tetragonal Cs$_4$Au$_3$Cl [I4/mmm] was studied in Boltzmann transport at a constant relaxation time (r2SCAN's bands fitted to HSE06's, with spin-orbit coupling), where its m*$_{cond}$ (p = 10²¹ cm⁻³, T = 600 K) equals 1.31 mₑ, its CRTA Seebeck coefficient α at a p-type doping level of 10²¹ cm⁻³ and 600 K equals 111 uV/K, its ratio of the maximum n-type power factor along the best axis to the worst-axis power factor at the same carrier concentration and 600 K equals 25.1, its peak σS² along the most favourable axis relative to σS² along the least favourable axis at equal p-type doping (600 K) equals 3.1, its electron complexity factor at 600 K and n = 10²¹ cm⁻³ equals 1.4 and its Fermi surface complexity factor at a hole concentration of 10²¹ cm⁻³ and 600 K equals 2.0.